Computed values

r²SCAN+rVV10 run on a free-standing (111) film of 10 cation layers cut from monoclinic (P21/c) HfO2, bare (remark: not checked against measurements) finished: surface energy per unit area (mean of both faces) = 1.73 J m-2, energy measured from that of the bulk P21/c monoclinic structure = 262.3 meV per cation, magnitude of the vacuum-level step across the film = 0.00 eV